Calculated properties

crystal	symmetry	case	method	remark	result
TiNiGe	Pnma	no spin	r2SCAN meta-GGA	-	enthalpy of formation -0.70 eV per atom
HgWI$_6$	P4$_2$/mcm, #132	-	r²SCAN+rVV10	-	maximum local magnetic moment 0.52 μB; spontaneous magnetization 0.01 T; modulus of the electron spin polarization P(E$_F$) 53 %; E(lowest non-FM order) − E(FM) 7 meV per magnetic atom
NaGaCr$_2$O$_4$	P2$_1$/m, #11	-	r²SCAN+U	-	enthalpy of formation -1.92 eV per atom
Cd$_4$Zn$_7$CoMo$_{12}$O$_{48}$	C2, #5	-	HSE06 hybrid DFT	-	atomic volume 37.3 Å^3/atom
Ag$_2$Ir$_2$O$_5$	P2/m, #10	-	r2SCAN meta-GGA	the magnetic order is undecided	magnetization M 0.01 μB per atom
La2CuSiN4	P4mm	-	r2SCAN meta-GGA	-	enthalpy of formation -0.93 eV per atom
CuNOF$_4$	Cc, #9	-	r²SCAN+U	-	maximum local magnetic moment 1.18 μB; spontaneous magnetization 0.00 T; E(lowest non-FM order) − E(FM) -132 meV per magnetic atom
CaLaNi	Cmcm, #63	-	r2SCAN meta-GGA	-	atomic volume 29.5 Å^3/atom
CaSO$_4$ (calcium sulfate)	P2$_1$3, #198	-	r2SCAN meta-GGA	-	formation energy with respect to competing phases 125 meV atom⁻¹
FeBrCl2	C2/c	(100) surface	r²SCAN+U+rVV10	-	surface energy γ 0.11 J m-2
ZrNbWN5	Pbca	-	r2SCAN meta-GGA	-	ρ 6.89 g/cm3; cohesive energy 6.57 eV per atom
CuNi$_9$O$_{10}$	P-1, #2	-	r²SCAN+U	-	theoretical E$_{gap}$ 1.32 eV